Task: estimate the DFT-PBEsol result for Fe₂CoNi in R-3m, no. 166.
Answer: lattice constant a 2.481 Å, lattice constant c 24.27 Å, density 8.831 g/cm³ and mean distance to the nearest neighbour 2.477 Å

Q: What does DFT-PBEsol give for CrMnPGe in Cm (-1% uniaxial strain along [100]) (remark: doubtful)?
A: The lattice constant a is 5.014 Å, the lattice constant b is 2.930 Å, the lattice constant c is 6.735 Å, the density is 7.068 g/cm³, the mean distance to the nearest neighbour is 2.317 Å and the shortest distance from Mn to its first shell of neighbours is 2.255 Å.

Task: estimate the DFT (r2SCAN) result for In3AlP3As in P3m1 (+1.5% uniaxial strain along [0001]).
Answer: lattice constant a 4.109 Å, lattice constant c 13.80 Å, density 4.440 g/cm³, mean distance to the nearest neighbour 2.506 Å, shortest distance from In to its first shell of neighbours 2.545 Å and longest distance from In to its first shell of neighbours 2.653 Å

Task: estimate the DFT-PBEsol result for SrCa3F8 in Pm-3m (+3% uniaxial strain along [111]).
Answer: lattice constant a 5.537 Å, density 3.524 g/cm³, mean distance to the nearest neighbour 2.366 Å, shortest distance from F to its first shell of neighbours 2.357 Å, longest distance from F to its first shell of neighbours 2.850 Å and mean transverse strain -0.949 %

Task: estimate the DFT-PBE result for brookite TiO2 in Pbca (-3% uniaxial strain along [001]).
Answer: lattice constant a 5.220 Å, lattice constant b 9.371 Å, lattice constant c 5.341 Å, density 4.061 g/cm³, mean distance to the nearest neighbour 1.891 Å and shortest distance from O to its first shell of neighbours 1.868 Å
In the lab, TiO2 (oP24, Pbca) shows a = 9.19 Å (on the paper's own axes). In the lab, unstrained TiO2 (brookite, Pbca) shows a density of 4.17 g/cm³ (given as relative density).

Task: estimate the DFT-PBE result for hafnium(IV) carbide (HfC) in P6₃mc, no. 186 (-1% biaxial strain parallel to (0001)).
Answer: lattice constant a 3.627 Å, lattice constant c 11.02 Å, density 10.07 g/cm³, mean distance to the nearest neighbour 2.159 Å, shortest distance from C to its first shell of neighbours 2.143 Å and longest distance from C to its first shell of neighbours 2.200 Å
In the lab, unstrained HfC (rocksalt, Fm-3m) shows a density of 12.3 g/cm³ (298 K).

Task: estimate the DFT (LDA) result for AlGaO₃ in R3c, no. 161 (+1.2% biaxial strain parallel to (0001)).
Answer: lattice constant a 4.909 Å, lattice constant c 12.99 Å, density 5.318 g/cm³, mean distance to the nearest neighbour 1.884 Å, shortest distance from Ga to its first shell of neighbours 1.914 Å and longest distance from Ga to its first shell of neighbours 2.083 Å

Q: What does DFT (r2SCAN) give for Tl6ClBr5 in C2/m?
A: The lattice constant a is 11.25 Å, the lattice constant b is 7.944 Å, the lattice constant c is 8.865 Å, the density is 7.340 g/cm³, the mean distance to the nearest neighbour is 3.403 Å and the β of the conventional cell is 108.5 °.

Q: What does DFT (LDA) give for NbPt₂Si₃ in Pmc2₁, no. 26?
A: The lattice constant a is 3.547 Å, the lattice constant b is 9.244 Å, the lattice constant c is 5.458 Å, the density is 10.53 g/cm³ and the mean distance to the nearest neighbour is 2.443 Å.

Task: estimate the DFT (LDA) result for Ge₃HfTi₂O₉ in Cmmm, no. 65 (2 GPa).
Answer: lattice constant a 5.535 Å, lattice constant b 16.75 Å, lattice constant c 3.865 Å, density 5.894 g/cm³, mean distance to the nearest neighbour 1.946 Å and mean distance from the Ge site to its 12 nearest neighbours 2.757 Å

Task: estimate the PBE+D3(BJ) result for CuZnCl₄ in P-4m2, no. 115 (-2.25% biaxial strain parallel to (001)).
Answer: lattice constant a 3.558 Å, lattice constant c 10.89 Å, density 3.261 g/cm³, mean distance to the nearest neighbour 2.259 Å, shortest distance from Cu to its first shell of neighbours 2.241 Å and longest distance from Cu to its first shell of neighbours 2.241 Å

Task: estimate the DFT (r2SCAN) result for HfWO5 in C2 (+3.6% biaxial strain in the (100) plane).
Answer: lattice constant a 12.67 Å, lattice constant b 5.059 Å, lattice constant c 5.774 Å, density 8.155 g/cm³, mean distance to the nearest neighbour 1.902 Å and shortest distance from W to its first shell of neighbours 1.772 Å

Q: What does PBE+U give for BaCo2Si2O8 in P1?
A: The lattice constant a is 5.354 Å, the lattice constant b is 5.407 Å and the lattice constant c is 8.078 Å.

Q: What does PBE+U give for NaZnVF6 in P42nm?
A: The lattice constant a is 4.898 Å and the lattice constant c is 9.687 Å.

Q: What does DFT (r2SCAN) give for CaCl2 in P42/mnm?
A: The lattice constant a is 6.406 Å, the lattice constant c is 4.170 Å, the density is 2.154 g/cm³ and the mean distance to the nearest neighbour is 2.744 Å.
Experimentally, CaCl2 (Pnnm) has a density of 2.15 g/cm³ (given as specific gravity).

Task: estimate the DFT-PBE result for MoCoCu2 in Amm2.
Answer: lattice constant a 4.294 Å, lattice constant b 5.137 Å, lattice constant c 9.153 Å, density 9.277 g/cm³, mean distance to the nearest neighbour 2.539 Å and shortest distance from Co to its first shell of neighbours 2.569 Å

Q: What does PBE+U give for TbNi₂O₄ in Cmcm, no. 63?
A: The lattice constant a is 3.140 Å, the lattice constant b is 9.802 Å and the lattice constant c is 9.749 Å.

Task: estimate the DFT-PBEsol result for rhombohedral lanthanum iron oxide (2 GPa).
Answer: lattice constant a 5.532 Å, lattice constant c 13.21 Å, density 6.908 g/cm³, mean distance to the nearest neighbour 2.058 Å, shortest distance from La to its first shell of neighbours 2.375 Å and longest distance from La to its first shell of neighbours 2.375 Å
Experimentally, LaFeO3 (perovskite, Pnma) at ambient pressure has a density of 6.631 g/cm³ (from unit-cell volume).

Task: estimate the DFT (LDA) result for Li₂PdAg in Fm-3m, no. 225.
Answer: lattice constant a 5.916 Å, density 7.320 g/cm³ and mean distance to the nearest neighbour 2.562 Å

Task: estimate the PBE+D3(BJ) result for TaMoSSe3 in P3m1.
Answer: lattice constant a 3.320 Å, lattice constant c 12.51 Å, density 7.593 g/cm³ and mean distance to the nearest neighbour 2.521 Å

Q: What does DFT (r2SCAN) give for Zr₂Nb₃C₂N₃ in R3m, no. 160?
A: The lattice constant a is 3.201 Å, the lattice constant c is 38.99 Å, the density is 7.592 g/cm³, the mean distance to the nearest neighbour is 2.235 Å, the shortest distance from N to its first shell of neighbours is 2.240 Å and the longest distance from N to its first shell of neighbours is 2.319 Å.

Q: What does DFT-PBEsol give for Ba₂TiPbO₆ in Amm2, no. 38 (+3.6% biaxial strain parallel to (100))?
A: The lattice constant a is 7.927 Å, the lattice constant b is 6.133 Å, the lattice constant c is 6.201 Å, the density is 6.894 g/cm³, the mean distance to the nearest neighbour is 2.118 Å and the shortest distance from Ti to its first shell of neighbours is 1.810 Å.

Q: What does PBE+D3(BJ) give for TaSnSe4 in P-3m1 (+1.5% biaxial strain in the (0001) plane)?
A: The lattice constant a is 3.704 Å, the lattice constant c is 12.03 Å, the density is 7.149 g/cm³, the mean distance to the nearest neighbour is 2.669 Å, the shortest distance from Ta to its first shell of neighbours is 2.644 Å and the longest distance from Ta to its first shell of neighbours is 2.644 Å.

Q: What does DFT-PBEsol give for Na₃AsSe₄ in P-42₁c, no. 114?
A: The lattice constant a is 7.276 Å, the lattice constant c is 7.313 Å, the density is 3.945 g/cm³, the mean distance to the nearest neighbour is 2.583 Å, the shortest distance from Na to its first shell of neighbours is 2.960 Å and the longest distance from Na to its first shell of neighbours is 3.748 Å.